Calculated properties

SnSSe in P2/m, 2D sheet, layer count 2 by PBE+D3(BJ) → mean distance to the nearest neighbour 2.636 Å, height between the outermost atoms 9.210 Å, mean spacing of the layers 5.957 Å
CoNiSi2 in Pmn21, (100) surface, 9.5 Å film by PBE → mean distance to the nearest neighbour 2.248 Å, distance between the film's outermost nuclei 7.738 Å, shortest distance between two atoms 2.198 Å
Tl2Au in I4/mcm, (1 0 1) slab, 4.4 Å thin film by PBEsol → mean distance to the nearest neighbour 2.788 Å, distance between the film's outermost nuclei 3.932 Å, shortest distance between two atoms 2.692 Å
Fe3Co in Cmmm, (010) surface, 5.9 Å film by PBEsol → mean distance to the nearest neighbour 2.394 Å, distance between the film's outermost nuclei 3.995 Å, shortest distance between two atoms 2.345 Å
trigonal BaSi2, (11-20) slab, 8.2 Å thin film by PBE → mean distance to the nearest neighbour 2.765 Å, distance between the film's outermost nuclei 6.766 Å, shortest distance between two atoms 2.373 Å
MnBi in P63/mmc, (11-20) surface, 8.6 Å film by PBE → mean distance to the nearest neighbour 2.820 Å, distance between the film's outermost nuclei 6.649 Å, shortest distance between two atoms 2.815 Å
NbSSe in P63mc, 2D sheet, layer count 4 by PBE+D3(BJ) → mean distance to the nearest neighbour 2.507 Å, height between the outermost atoms 21.74 Å, mean spacing of the layers 6.163 Å
YNaF4 in R-3m, (11-20) slab, 3.9 Å thin film by PBE → mean distance to the nearest neighbour 2.175 Å, distance between the film's outermost nuclei 2.548 Å, shortest distance between two atoms 2.132 Å
GdN in Fm-3m, (110) surface, 5.2 Å film by PBEsol → mean distance to the nearest neighbour 2.373 Å, distance between the film's outermost nuclei 3.317 Å, shortest distance between two atoms 2.341 Å
rock-salt InP in Fm-3m, (1 1 0) slab, 3.9 Å thin film by PBEsol → mean distance to the nearest neighbour 2.530 Å, distance between the film's outermost nuclei 2.171 Å, shortest distance between two atoms 2.530 Å
SnMg, (100) slab, ≈11-Å-thick layer with the outermost Mg substituted by Cd, indices in the ordered crystal's lattice basis by LDA → mean distance to the nearest neighbour 2.896 Å, height between the outermost atoms 9.315 Å, distance from a replaced site to the nearest atom of the rest of the film 2.932 Å
tetragonal Ni2BaAs2, (1 0 0) slab, 8.3 Å thin film by PBE → mean distance to the nearest neighbour 2.529 Å, distance between the film's outermost nuclei 6.559 Å, shortest distance between two atoms 2.294 Å
Al2NiPt in P4/mmm, (1 1 0) slab, 4.2 Å thin film by PBEsol → mean distance to the nearest neighbour 2.481 Å, distance between the film's outermost nuclei 2.140 Å, shortest distance between two atoms 2.445 Å
Te5Se in C2, (1 0 0) slab, 5.9 Å thin film by PBEsol → mean distance to the nearest neighbour 2.901 Å, distance between the film's outermost nuclei 3.342 Å, shortest distance between two atoms 2.862 Å
HgCdSeTe in P3m1, (11-20) slab, 6.7 Å thin film by PBEsol → mean distance to the nearest neighbour 2.645 Å, distance between the film's outermost nuclei 4.975 Å, shortest distance between two atoms 2.576 Å
yellow-phase PbCsI3, (0 1 0) slab, 9.5 Å thin film by PBEsol → mean distance to the nearest neighbour 3.179 Å, distance between the film's outermost nuclei 7.608 Å, shortest distance between two atoms 2.989 Å